Calculated properties

crystal & symmetry & case & method & remark & result \\
\hline
ScHf$_{5}$ & P$\bar{6}$2m & - & PET-OMAD-S (machine-learned potential) & without LO-TO splitting & top optical phonon 200 cm-1 \\
MgSc$_{3}$Mn$_{2}$ & P4/mmm & - & PET-OMat-S (machine-learned potential) & - & lowest optical phonon at the zone centre (negative if imaginary) 87.98 cm⁻¹ \\
BaSrLa$_{2}$I$_{10}$ & C2 & - & r2SCAN+D3(BJ) & doubtful: it includes the strain energy of another functional's geometry & energy of formation -2.10 eV/atom \\
MgPbSSe & P4/mmm & in the MgCdSSe lattice & HSE06 hybrid DFT & - & density of states within about 0.2 eV of the Fermi level 0.019 states/eV per atom \\
Hf$_{2}$Zr$_{2}$P & P$\bar{3}$m1 & - & SevenNet-l3i5 (machine-learned potential) & - & elastic constant C44 43.88 GPa; Poisson's ratio (Hill average) 0.373; longitudinal speed of sound in a polycrystal 4.172 km/s; transverse speed of sound in a polycrystal 1.878 km/s; elastic Debye temperature 224.9 K \\
K2SrMgP2 & P-4m2 & - & PET-MAD-S 1.6 (machine-learned potential) & - & lowest optical phonon at the zone centre (negative if imaginary) 64.67 cm⁻¹ \\
Ti$_{3}$Cr$_{2}$Si$_{2}$C$_{7}$ & R3m & - & SevenNet-l3i5 (machine-learned potential) & - & lowest optical phonon at the zone centre (negative if imaginary) 33.95 cm⁻¹ \\
SrP & Immm & in the SrAs lattice & r2SCAN meta-GGA & - & mean distance to the nearest neighbour 2.737 Å; mean distance from the P site to its first shell of neighbours 2.282 Å \\